Simulation summary

Q: What does DD-PBE0 on HSE06 geometries give for interstitial H in rutile TiO2 (P42/mnm) (charge 0, spin 1/2, about C1 symmetry, nucleus: Ti with 6 O at 1.97 to 2.12 Å, with the most spin) (remark: not checked against measurements)?
A: The quadrupole coupling eQVzz/h of ⁴⁷Ti is 20.0 MHz.